Computed values

DFT-PBEsol run on gamma-CuTi-type AgZr, at 12 gigapascals finished: 300 K lattice-scattering resistivity in the basal plane = 11.62 μΩ-cm, ρ_c (phonon-limited, 300 K) = 12.56 μΩ-cm, electron-phonon coupling constant λ = 0.254, electronic mean free path ℓ at 300 K = 10.65 nm